DFT results

At the r2SCAN level, Sr7Pd4O15 (strontium palladium oxide) in Pc shows a gap slope with pressure of 8.7 meV/GPa, a calculated gap slope with log volume of -0.92 eV, a calculated least direct gap slope with log volume of -0.65 eV and a hydrostatic bulk modulus of 106 GPa.